DFT results

At the r2SCAN+rVV10 level, TlBiPo$_2$ [R$\bar{3}$m] shows a magnetization M of 0.0 μ_B/atom.